Within RPBE on rescaled r2SCAN geometries, an additional F atom in a-Ti₄₂Si₈N₅₀ (in one cell, at the highest saddle of the easiest endless path, with nearby atoms Ti 2.01, Ti 2.03, Ti 2.07, N 2.30, Ti 2.49 Å away, without zero-point energy) (remark: not checked against measurements; a most stable site has a host atom moved to another place, and a lower one may have been missed; for H in metallic glasses such barriers are mostly above the measured ones; a learned potential made the glass) is found to have a diffusion energy barrier of 2.09 eV.
Within RPBE on rescaled r2SCAN geometries, an additional F atom in a-MoN (mean over cells, without zero-point energy) (remark: not checked against measurements; a most stable site has a host atom moved to another place, and a lower one may have been missed; for H in metallic glasses such barriers are mostly above the measured ones; a learned potential made the glass) is found to have a diffusion energy barrier of 2.60 eV.
Within r²SCAN, an additional Cl atom in a-Ta₂N (in one cell, at the highest saddle of the easiest endless path, with nearby atoms Ta 2.33, Ta 2.45, Ta 2.54, N 2.55, N 2.59, Ta 2.77, Ta 2.79 Å away, without zero-point energy) (remark: not checked against measurements; the glass itself settled at a site, which makes this unsure; a saddle's energy may be too low, if the glass itself settled; a most stable site has a host atom moved to another place, and a lower one may have been missed; an unconverged hop may be higher; for H in metallic glasses such barriers are mostly above the measured ones; a learned potential made the glass) is found to have a diffusion energy barrier of 3.81 eV.
an additional O atom in a-Ta₂N (in one cell, at the highest saddle of the easiest endless path, with nearby atoms Ta 1.95, Ta 2.00, Ta 2.00 Å away, without zero-point energy) was studied in PBEsol on rescaled r2SCAN geometries (remark: not checked against measurements; the glass itself settled at a site, which makes this unsure; a most stable site has a host atom moved to another place, and a lower one may have been missed; for H in metallic glasses such barriers are mostly above the measured ones; a learned potential made the glass), where its diffusion energy barrier equals 2.09 eV.
an additional C atom in a-Ta₄N₅ (mean over cells, without zero-point energy) was studied in RPBE on rescaled r2SCAN geometries (remark: not checked against measurements; the glass itself settled at a site, which makes this unsure; for H in metallic glasses such barriers are mostly above the measured ones; a learned potential made the glass), where its diffusion energy barrier equals 3.10 eV.
an additional F atom in a-Ta₄N₅ (mean over cells, without zero-point energy) was studied in r²SCAN (remark: not checked against measurements; a most stable site has a host atom moved to another place, and a lower one may have been missed; an unconverged hop may be higher; for H in metallic glasses such barriers are mostly above the measured ones; a learned potential made the glass), where its diffusion energy barrier equals 3.09 eV.
Within RPBE on rescaled r2SCAN geometries, an additional Cl atom in a-Ta₃₆Si₁₄N₅₀ (mean over cells, without zero-point energy) (remark: not checked against measurements; a most stable site has a host atom moved to another place, and a lower one may have been missed; the glass itself settled at a site, which makes this unsure; leaves out a cell with no converged saddle; for H in metallic glasses such barriers are mostly above the measured ones; a learned potential made the glass) is found to have a diffusion energy barrier of 3.94 eV.
an extra O atom in amorphous WN (mean over cells, without zero-point energy) was studied in r²SCAN (remark: not checked against measurements; the glass itself settled at a site, which makes this unsure; one hop may have a higher saddle; an unconverged hop may be higher; leaves out a cell with no converged saddle; for H in metallic glasses such barriers are mostly above the measured ones; a learned potential made the glass), where its diffusion energy barrier equals 2.31 eV.
an additional N atom in a-Ta₃₆Si₁₄N₅₀ (in one cell, at the highest saddle of the easiest endless path, with nearby atoms Ta 1.89, Ta 1.99, Ta 2.23 Å away, without zero-point energy) was studied in r²SCAN (remark: not checked against measurements; the glass itself settled at a site, which makes this unsure; a saddle's energy may be too low, if the glass itself settled; exchange with the host's own atoms wasn't searched, and may be easier; for H in metallic glasses such barriers are mostly above the measured ones; a learned potential made the glass), where its diffusion energy barrier equals 2.88 eV.
an extra F atom in amorphous TiSi (in one cell, at the highest saddle of the easiest endless path, with nearby atoms Si 1.93, Ti 2.13, Ti 2.37, Ti 2.54 Å away, without zero-point energy) was studied in r²SCAN (remark: not checked against measurements; a site's energy may be too low, if the glass itself settled; a most stable site has a host atom moved to another place, and a lower one may have been missed; for H in metallic glasses such barriers are mostly above the measured ones; a learned potential made the glass), where its diffusion energy barrier equals 2.01 eV.
an additional O atom in a-Ru₇₀Ta₃₀ (mean over cells, without zero-point energy) was studied in r²SCAN (remark: not checked against measurements; a most stable site has a host atom moved to another place, and a lower one may have been missed; for H in metallic glasses such barriers are mostly above the measured ones; a learned potential made the glass), where its diffusion energy barrier equals 1.96 eV.